First-principles data

We ran r2SCAN+rVV10 on the VCoO4(100) surface (C2/m) (11.0 Å film) and found that its theoretical minimum direct energy gap is 1.020 eV.